Computed values

amorphous Al2O3 with 7.2×10¹⁴ OH/cm², reaction O-H* + AlMe2(OiPr) → O-AlMe(OiPr)* + CH4 (AlMe2(OiPr) = isopropoxodimethylaluminium) at a full inhibitor layer of aniline (bound by aniline + OH* → C6H6N* + H2O; 4.5 per nm²), 1.11 nm² cell / r2SCAN+rVV10 (remark: one patch of a glass that a learned potential made; the slab has a lower form) / r‡(H–C) for the reacting atoms 1.41 Å / r‡(Al–O) for the reacting atoms 2.96 Å / r‡(O–H) for the reacting atoms 1.21 Å / r‡(Al–C) for the reacting atoms 2.04 Å
NH2/NH-terminated amorphous Si3N4 (4.3 NH2/nm², 4.3 NH/nm²), reaction N-H* + Ru(cymene)(chd) → N-Ru(cymene)(chd·H)* (Ru(cymene)(chd) = (1,3-cyclohexadiene)(p-cymene)ruthenium) at a full inhibitor layer of acetic acid (bound by AcOH + NH2* → C2H3O2* + NH3; 4.3 per nm²), less one molecule per cell,, 1.16 nm² cell / r2SCAN+rVV10 (remark: a spectator ligand has slipped on or left its metal; an unconfirmed saddle; one patch of a glass that a learned potential made; the slab has a lower form) / r‡(H–C) for the reacting atoms 2.66 Å / r‡(Ru–N) for the reacting atoms 2.13 Å / r‡(N–H) for the reacting atoms 1.37 Å / r‡(Ru–C) for the reacting atoms 2.12 Å